crystal; system; method; remark; nuclear quadrupole coupling constant C_Q of ¹⁷O [MHz]
melt-quenched amorphous InGaZnO4 (quench rate 270 K/ps); "O atom (bonded to 1 In, 1 Ga and 1 Zn; 2.80 Å from the defect) at an O vacancy (charge 0; the missing O was bonded to 2 In and 1 Ga; nearest metals In at 1.0 Å, In at 2.2 Å, Ga at 2.9 Å, Ga at 3.4 Å and Zn at 3.7 Å)"; LAK on r2SCAN geometries; "such values missed their lab check; a learned potential made the glass; the structure isn't a minimum in HSE06"; 4.91